First-principles data

We ran DFT-r2SCAN on a bromine substitutional on oxygen (Br_{O}) in monoclinic HfO2 (P2_1/c) (O sublattice position coordinated by 3 Hf atoms, mean separation 2.08 Å, total spin magnetization 1 μB (charge state +2), 0 μB (charge state +1)) (remark: it has rearranged away from the named sites; one charge is never the lowest (negative U); from an extrapolated curve; such barriers missed their lab check, and real ones can be far lower) and found that its classical barrier for electron capture at charge state +2 (configuration-coordinate diagram) is 1.93 eV.

When F on C's site in 4H-SiC (P63mc) (on the quasi-cubic site of C, net spin 0 μB at charge +1 and 1 μB at charge 0) is calculated with DFT-r2SCAN (remark: such barriers missed their lab check, and real ones can be far lower), the classical hole trapping barrier from configuration-coordinate potential energy curves, defect charge 0 before capture is 1.77 eV.